Calculated properties

Compound, Space group, System, Method, Result
behierite (tantalum borate), -, (112) surface plane, r²SCAN, surface energy 1.10 J/m2
Fe9Sn7, R-3m, -, r²SCAN, formation energy 0.07 eV/atom
Mg5Mn2O8, Immm, -, HSE, computed band gap 2.35 eV
F12H12N3NaSn4, P1, -, r²SCAN, density 3.38 g/cm³; energy above competing phases 14 meV/atom; cohesive energy 3.71 eV/atom
HgTe4Zn3, I-42m, -, r²SCAN+rVV10, volume 29.7 Å³/atom
O32Si7Zr9, I-42m, -, HSE, computed band gap 6.21 eV
As2MgN2Th2Zn, P-4m2, -, r²SCANh, formation energy -1.46 eV/atom
Ge11O48Sn12Te, P2/m, -, "r²SCAN, without spin-orbit coupling, at 300 K", density-of-states mass of the electrons 0.65 mₑ; density-of-states mass of the holes 4.52 mₑ
As2Ba4Se, I-42d, neutral missing Se atom, r²SCAN, change of the net moment by a vacancy 0.00 μB
Fe3Ta4, P6/mmm, -, r²SCAN, density 14.12 g/cm³; energy above competing phases 17 meV/atom; cohesive energy 6.61 eV/atom; states at Fermi level 0.72 per eV per atom
CuGa35N36, P3m1, -, r²SCAN, volume 11.4 Å³/atom
Cu3Tl2Sn, P6/mmm, -, r²SCAN, shear modulus 16 GPa; Young's modulus 44 GPa